When rhombohedral Ba3 Ca1 Si8 (R32) is calculated with SCAN (remark: doubtful: it includes the strain energy of another functional's geometry), the energy of mixing from BaSi2 and CaSi2 in the P4332 structure is 6.374 meV/atom.